Calculated properties

r2SCAN+rVV10 gives pyridine adsorbed on bare Ge(111), with adatoms and rest atoms (2×2) (0.60 intact molecules per nm²) a shortest N-Ge bond length between adsorbate and surface of 2.04 Å and a maximum change in C–N bond length upon adsorption of 0.010 Å.